First-principles data

Crystal & Space group & Case & Theory & Remark & Result \\
\hline
Rb2Sc2Bi2Te & I4/mmm & - & optPBE-vdW & - & N(E) within ~0.2 eV of E$_F$ 0.330 states/eV per atom \\
MnFe3Pd3Ni & Pmm2 & +1.6% biaxial strain in the (001) plane & r2SCAN & doubtful: the average over energy may be far from the value at the Fermi level itself, and can even change the other way & N(E) within ~0.2 eV of E$_F$ 0.599 states/eV per atom \\
Au$_4$Bi$_4$Cu & I$\bar{4}$2m & pressure: 2 GPa & r2SCAN+D3(BJ)+SOC & - & N(E) within ~0.2 eV of E$_F$ 0.429 states/eV per atom \\
CInTiV & P6$_3$mc & - & HSE06 & - & N(E) within ~0.2 eV of E$_F$ 0.328 states/eV per atom; G$_{VRH}$ 112.5 GPa; E$_{VRH}$ 269.4 GPa; elastic stiffness coefficient c$_{11}$ 312.7 GPa; elastic stiffness coefficient c$_{12}$ 61.46 GPa; elastic stiffness coefficient c$_{13}$ 75.16 GPa \\
BaN$_3$Ru & Pmc2$_1$ & - & mBEEF & - & N(E) within ~0.2 eV of E$_F$ 0.211 states/eV per atom \\
VCu2Ge & I4/mmm & - & SCAN & - & N(E) within ~0.2 eV of E$_F$ 0.807 states/eV per atom; average Fermi velocity 3.642 10⁵ m/s \\
BiSbP2Te6 & Cm & -4.5% biaxial strain in the (100) plane & rev-vdW-DF2 & - & N(E) within ~0.2 eV of E$_F$ 0.068 states/eV per atom; total energy per atom referenced to zero strain 26.76 meV atom⁻¹; direction-averaged in-plane stress σ$_{ip}$ (positive for tension) -3.154 GPa \\
SbGa3N2P2 & P3m1 & on the lattice of SbAl3N2P2 & WC & - & N(E) within ~0.2 eV of E$_F$ 0.187 states/eV per atom \\
CaNiSn & P4/nmm & - & PBEsol+SOC & - & N(E) within ~0.2 eV of E$_F$ 0.735 states/eV per atom \\
ScPd6In2 & P-62m & - & r2SCAN-L & - & N(E) within ~0.2 eV of E$_F$ 0.409 states/eV per atom \\
Ag$_2$HgSbTe$_4$ & I$\bar{4}$2m & - & HSE06 & - & N(E) within ~0.2 eV of E$_F$ 0.367 states/eV per atom \\
Co$_5$Ni & Cmmm & +1.6% strain along [100], no Poisson relaxation & HSEsol & - & N(E) within ~0.2 eV of E$_F$ 0.342 states/eV per atom; spin polarization ratio near the Fermi energy -44.26 %; maximum local spin moment 2.085 μB; total energy per atom referenced to zero strain 2.158 meV atom⁻¹; uniaxial stress (tension positive) 3.912 GPa \\
Co$_7$Rh & P$\bar{6}$m2 & - & HISS & - & N(E) within ~0.2 eV of E$_F$ 0.222 states/eV per atom; spin polarization ratio near the Fermi energy -22.77 %; maximum local spin moment 2.195 μB \\
Ag$_4$CuNiSn$_2$ & Pm & +1% strain along [100], no Poisson relaxation & PBEsol & - & N(E) within ~0.2 eV of E$_F$ 0.365 states/eV per atom \\
MgPtNiIn & F-43m & at 6 GPa & WC+SOC & - & N(E) within ~0.2 eV of E$_F$ 0.493 states/eV per atom; average Fermi velocity 6.701 10⁵ m/s \\
AlNbW$_6$ & P4/mmm & - & HSE06 & - & N(E) within ~0.2 eV of E$_F$ 0.538 states/eV per atom \\
Co$_4$In$_3$Ni$_3$ & P3m1 & - & PBEsol & - & N(E) within ~0.2 eV of E$_F$ 1.147 states/eV per atom; spin polarization ratio near the Fermi energy -65.24 %; maximum local spin moment 1.825 μB \\
Pd$_2$Yb & Fd$\bar{3}$m & - & PBEsol & doubtful: two programs disagree under PBEsol & N(E) within ~0.2 eV of E$_F$ 4.915 states/eV per atom \\
CrNSc$_3$ & Pm$\bar{3}$m & - & MN15-L & not the ground state & N(E) within ~0.2 eV of E$_F$ 0.238 states/eV per atom; spin polarization ratio near the Fermi energy 61.37 %; maximum local spin moment 4.152 μB \\
Ge$_2$MoSi$_2$Ti & F222 & - & PBEsol & - & N(E) within ~0.2 eV of E$_F$ 0.419 states/eV per atom; G$_{VRH}$ 110.3 GPa; E$_{VRH}$ 270.2 GPa; Voigt-Reuss-Hill Poisson ratio ν$_{VRH}$ 0.225; polycrystalline P-wave velocity 6.826 km s⁻¹; polycrystalline transverse sound velocity 4.065 km s⁻¹ \\
GaMn$_2$Ta & P4/mmm & +2.4% (001) biaxial strain & rMS-RPBEl & - & N(E) within ~0.2 eV of E$_F$ 0.539 states/eV per atom; average Fermi velocity 2.464 10⁵ m/s; spin polarization ratio near the Fermi energy -93.47 %; maximum local spin moment 1.233 μB; total energy per atom referenced to zero strain 5.652 meV atom⁻¹; direction-averaged in-plane stress σ$_{ip}$ (positive for tension) 3.733 GPa \\
MoPt$_3$ & Pm$\bar{3}$m & -0.75% (001) biaxial strain & AM05 & - & N(E) within ~0.2 eV of E$_F$ 1.334 states/eV per atom; average Fermi velocity 2.889 10⁵ m/s; spin polarization ratio near the Fermi energy 3.58 %; maximum local spin moment 0.864 μB; total energy per atom referenced to zero strain 1.751 meV atom⁻¹; direction-averaged in-plane stress σ$_{ip}$ (positive for tension) -2.444 GPa \\
BaBiCaO$_6$Sn & F$\bar{4}$3m & pressure: 12 GPa & r2SCAN & - & N(E) within ~0.2 eV of E$_F$ 0.102 states/eV per atom \\
O$_3$Pr$_2$ & P$\bar{3}$m1 & ε$_{biax}$ = -3.6% in the (11$\bar{2}$0) plane, all other strains zero & PBEsol & - & N(E) within ~0.2 eV of E$_F$ 2.186 states/eV per atom; spin polarization ratio near the Fermi energy 100 %; maximum local spin moment 1.840 μB; total energy per atom referenced to zero strain 36.53 meV atom⁻¹; direction-averaged in-plane stress σ$_{ip}$ (positive for tension) -11.80 GPa \\